RPBE//rev-vdW-DF2 gives the reaction of adsorbed H2 with adsorbed Cl to form adsorbed HCl and adsorbed H on copper (111) an activation energy relative to the separately adsorbed reactants of 1.09 eV.